DFT results

Ru(C2H4)Cl3 adsorbate on RuAl(100), Al-terminated; rev-vdW-DF2 (remark: the program warned about an electronic state); shortest Ru–Al bond length between adsorbate and surface: 2.46 Å; shortest Cl–Al bond length between adsorbate and surface: 2.26 Å; max. Ru-C bond length (adsorbate): 2.14 Å; d_C–C of the adsorbed species: 1.45 Å; max. Ru-Cl bond length (adsorbate): 2.59 Å